vdW-DF2 run on monoclinic BaIrO₃ (C2/c) (remark: doubtful: it includes the strain energy of another functional's geometry) finished: E_f = -1.9 eV/atom
PET-MAD-S 1.6 (machine-learned potential) run on tetragonal CaLa₄Ag₅ (P4/mmm), (1 1 0) facet, 10.5 Å thick film finished: surface energy γ = 0.7 J m-2
r²SCAN run on monoclinic GaAlAsSb (Cm), (0 1 0) facet, 13.3 Å thick film finished: surface energy γ = 0.4 J m-2
r2SCAN+SOC run on monoclinic VMo₄ (C2/m), (0 1 0) facet, 8.7 Å thick film finished: electronic density of states near the Fermi level (within about 0.2 eV) = 0.800 states/eV per atom
SG4 run on CsCl-type FeSi, point defect Sn(Si), on 1 of 16 sublattice sites finished: electronic density of states near the Fermi level (within about 0.4 eV) = 0.535 states/eV per atom
BEEF-vdW run on orthorhombic Y₅Ir₂Sb (Fmmm), point defect v(Y) (q = 0) (3-fold site), calculated in a cell of 32 atoms finished: electronic density of states near the Fermi level (within about 0.4 eV) = 0.872 states/eV per atom
optB86b-vdW run on Zr3NbC2N2 (R-3m), neutral Zr-on-Nb antisite, 32-atom cell finished: electronic density of states near the Fermi level (within about 0.4 eV) = 0.313 states/eV per atom
HISS run on orthorhombic YCuS₂ (P2₁2₁2₁), (0 0 1) facet, 18.5 Å thick film finished: valence band maximum below the vacuum level = 6.6 eV
LDA run on rhombohedral BaSrSe₂O₈ (R3̄), point defect N(O) (3-fold site), on 1 of 32 sublattice sites finished: net spin magnetic moment per cell = 1 μ_B, maximum local spin moment = 0.539 μ_B
r²SCAN run on Mg3SSe2 (Immm), (001) surface, 11.4 Å film finished: EA = 3.4 eV
r²SCAN run on tetragonal Ti₆CuRhPt₄ (I4/mmm) finished: transverse elastic wave velocity in the polycrystal = 2.490 km/s, Debye temperature derived from elastic moduli = 337.7 K
EAM (force field) run on monoclinic W₅Mo (C2/m), (1 0 0) facet, 9.5 Å thick film finished: surface energy γ = 3.1 J m-2
HSE run on CuO (P42/mmc), Ge substituting for Cu, 1 in 16 finished: electronic density of states near the Fermi level (within about 0.4 eV) = 0.348 states/eV per atom
HSE run on cubic LaFe₂ (Fd3̄m), point defect v(La) (q = 0), calculated in a cell of 24 atoms (remark: doubtful) finished: net spin magnetic moment per cell = 33.7 μ_B
HSE run on monoclinic Sn₄Si₂Ge₅N (Cm), close dopant pair (remark: doubtful: it includes the strain energy of another functional's geometry) finished: pair interaction energy (negative = attractive) = -1.914 eV
TM run on tetragonal Nb₅Fe₄Si₄ (I4/m), point defect Nb(Fe) (q = 0), 26 atoms per supercell, pure elements as reference (remark: doubtful: it includes the strain energy of another functional's geometry) finished: formation energy = 1.0 eV
mBEEF run on rhombohedral Ti₂SbTe₂ (R3̄m), atomically thin sheet, 2 ML finished: electronic density of states near the Fermi level (within about 0.2 eV) = 0.568 states/eV per atom
HSE run on orthorhombic Au₃Zn₁₃ (Amm2), point defect Nᵢ (q = 0), calculated in a cell of 32 atoms finished: electronic density of states near the Fermi level (within about 0.4 eV) = 0.218 states/eV per atom
r²SCAN run on trigonal In₂S (P31m), (101̄0) facet, 17.1 Å thick film finished: mean nearest-neighbour (NN) spacing = 2.663 Å, film thickness t from the outermost nuclear positions = 15.58 Å, smallest interatomic separation = 2.549 Å
GGA-PBEsol run on Cu2SnBi (P-3m1), (10-10) surface, 7.3 Å film finished: surface energy γ = 0.7 J m-2
HSE run on monoclinic Ga₃Al₅As₈ (Pm), point defect v(As) (q = 0) (site 5 of 8), 64 atoms per supercell, pure elements as reference (remark: doubtful: it includes the strain energy of another functional's geometry) finished: formation energy = 4.6 eV
MACE-MPA-0 (machine-learned potential) run on SrZnGa2 (Cmcm) finished: volume = 22 A^3/atom
r2SCAN+rVV10 run on TiMo3STe7 (Pm) finished: lattice parameter a = 6.149 Å, b-axis length = 3.524 Å, length of lattice vector c = 13.97 Å
r2SCAN+D3(BJ)+SOC run on orthorhombic Cu₁₀Hg₄AlGa (Cmmm) (remark: doubtful: it includes the strain energy of another functional's geometry) finished: E_f = 0.0 eV/atom